orthorhombic Y<sub>4</sub>GeO<sub>8</sub> (110) (Pnma, #62), O-terminated, with YO, O and 2 O beneath, from the bulk band edges
functional: r2SCAN
electron affinity: 2.2 eV

Sr2FeRuO6 (C2/m), (20-1) surface, ending in half a plane of Fe over O, from the bulk band edges
functional: r²SCAN+U
electron affinity: 3.0 eV

monoclinic CrPS<sub>4</sub> (001) (C2/m, #12), terminated by 2 S, with S beneath, from the bulk band edges
functional: HSE06
electron affinity: 4.5 eV

MgHg3Te4 (P-43m), (210) surface, ending in half a plane of Hg over half a plane of Te, Mg (out of MgHg) and 2 Te, from the bulk band edges
functional: HSE06
electron affinity: 4.5 eV

cubic Lu<sub>2</sub>CdS<sub>4</sub> (110) (Fd-3m, #227), terminated by half a plane of Lu, with S beneath, from the bulk band edges
functional: r2SCAN
electron affinity: 4.0 eV

BaAgSeF (P4/nmm), (101) surface, ending in Se over AgF, from the bulk band edges
functional: HSE06
electron affinity: 3.1 eV

orthorhombic SrY<sub>2</sub>O<sub>4</sub> (001) (Cmcm, #63), SrO-terminated, with O beneath, from the bulk band edges
functional: HSE06
electron affinity: 0.8 eV

rhombohedral TlGdTe<sub>2</sub> (10-17) (R-3m, #166), terminated by half a plane of Tl, with Te beneath, from the bulk band edges
functional: r²SCAN+rVV10
electron affinity: 3.1 eV

cubic Ba<sub>2</sub>CaSeO<sub>6</sub> (100) (Fm-3m, #225), CaSeO<sub>4</sub>-terminated, with O beneath, from the bulk band edges
functional: HSE06
electron affinity: 2.2 eV

Zn2V2O7 (P-1), (01-1) surface, ending in O over 2 O, from the bulk band edges
functional: HSE06
electron affinity: 4.5 eV

hexagonal Zr<sub>2</sub>N<sub>2</sub>Se (10-12) (P6<sub>3</sub>/mmc, #194), Zr-terminated, with N beneath, from the bulk band edges
functional: r2SCAN
electron affinity: 3.4 eV

monoclinic CsVO<sub>2</sub>(SeO<sub>3</sub>) (P2<sub>1</sub>, #4), (100)-oriented surface, Cs-terminated, with O, O, half a plane of O, V and Se beneath, from the bulk band edges
functional: HSE06
electron affinity: 3.0 eV

AgIrF6 (R-3), (01-12) surface, ending in F over 2 F, from the bulk band edges
functional: r2SCAN
electron affinity: 7.2 eV

tetragonal Sr<sub>2</sub>YTaO<sub>6</sub> (110) (I4/m, #87), O-terminated, with 2 Sr beneath, from the bulk band edges
functional: HSE06
electron affinity: 0.0 eV

tetragonal Hf<sub>3</sub>SiO<sub>8</sub> (112) (I-42m, #121), terminated by 3 O, with O and Hf<sub>3</sub>Si beneath, from the bulk band edges
functional: HSE06
electron affinity: 3.1 eV

alpha-AlF<sub>3</sub> (10-14), F-terminated, with AlF beneath, from the bulk band edges
functional: HSE06
electron affinity: 3.6 eV

trigonal Cd<sub>2</sub>TeSe (10-10) (P3m1, #156), CdSe-terminated, with CdTe beneath, from the bulk band edges
functional: HSE06
electron affinity: 4.7 eV

zinc-blende AlP (100), terminated by half a plane of Al, with P beneath, from the bulk band edges
functional: r2SCAN
electron affinity: 3.8 eV

triclinic Cu<sub>4</sub>NiSi<sub>2</sub>S<sub>7</sub> (-111) (P1, #1), S-terminated, with Ni beneath, from the bulk band edges
functional: HSE06
electron affinity: 4.6 eV

Heusler Ru2TiSn (Fm-3m), (110) surface, ending in Ru2TiSn over Ru2TiSn, from the bulk band edges
functional: HSE06
electron affinity: 3.2 eV

Zn3V4(PO4)6 (P-1), (001) surface, ending in O over V, O and P, from the bulk band edges
functional: HSE06
electron affinity: 3.6 eV

cubic pyrochlore Ca<sub>2</sub>Ta<sub>2</sub>O<sub>7</sub> (110), terminated by half a plane of O, with half a plane of CaTa, half a plane of O and CaTaO<sub>3</sub> beneath, from the bulk band edges
functional: HSE06
electron affinity: 2.4 eV

hexagonal CsNdO<sub>2</sub> (11-20) (P6<sub>3</sub>/mmc, #194), CsNdO<sub>2</sub>-terminated, with CsNdO<sub>2</sub> beneath, from the bulk band edges
functional: r2SCAN
remark: 4f levels left out
electron affinity: -0.3 eV

In3AlP4 (P-43m), (210) surface, ending in P over InAl, from the bulk band edges
functional: r2SCAN
electron affinity: 3.6 eV